Calculations on BePt<sub>4</sub>KAs<sub>2</sub> (P4/mmm) with r2SCAN meta-GGA yield an E<sub>f</sub> of -0.55 eV atom⁻¹.